Li5CoF8 (R-3m, rhombohedral); PBE+U; magnetization M: 0.0 Bohr magnetons per atom
WSiC2 (P63mc, hexagonal), under biaxial strain of -1% in the (0001) plane; DFT (PBEsol); atomic volume: 11 Å³/atom